{"formula": "otherwise clean AlN(10-10)", "case": "reaction Ga(C2H5)3(g) + NH2* → NH(Ga(C2H5)2)* + C2H6(g) (exchange with a surface group; the two bonds swap partners) at a surface Al atom, a neighbouring N bears H, 1.23 nm² cell", "xc": "r²SCAN+rVV10", "ΔZPE_ads before reaction [eV]": 0.07, "difference in zero-point energy between the separated products and the separated reactants (products minus reactants) [eV]": 0.00}
{"formula": "hexafluoroacetylacetone (enol) adsorbed on fluorinated bixbyite In2O3(111), with 3.4 bridging F per nm²", "case": "coverage 0.56 per nm², reacted: split into C5HO2F6 (on In) and H (on O), 1 O-H bond opened", "xc": "HSE06-D3//r²SCAN+rVV10", "remark": "not checked against measurements; other products may be lower", "reaction energy for chemisorption from the gas, with reaction at the surface (negative = exothermic) [eV]": -1.72}